Computed values

Within r2SCAN meta-GGA, Pd3Bi5Sb [P31m] is found to have a theoretical energy gap of 0.00 eV.